Calculated properties

compound  symmetry  system  functional  remark  result
the transition state of the gas-phase protolysis MoF6 + CH3CH2OH → Mo(CH3CH2O)F5 + HF  -  singlet path  ωB97X-D3(BJ)  -  magnitude of the imaginary vibrational frequency 444 cm-1; net charge of the first reactant fragment from Hirshfeld population analysis -0.09 e
amorphous Ru46W28N26 with one Ru atom replaced by Pd  -  site-averaged  PBEsol on r²SCAN geometries  not checked against measurements; a learned potential made the glass; only 2 sites gave a value  E_sub (vs. bulk Pd and bulk Ru) 0.41 eV
ZrAl  Cmcm, No. 63  (V_Zr–N_i) defect complex  LAK + defect scattering theory  not checked against measurements; only metastable, as the same atoms are lower as a pair  direction-averaged residual resistivity per atomic percent in the dilute limit 52.5 μΩ cm per at.%
reaction SiBr* + H* → HBr* + Si* on Si/Ti-terminated C54-TiSi2(131) (axes a < b < c)  -  -  harmonic transition-state theory on RPBE//rev-vdW-DF2  the saddle is mainly another motion than the bond's breaking  common logarithm of the rate constant of the back reaction in s⁻¹ per site, at 300 °C and unit coverages 11.8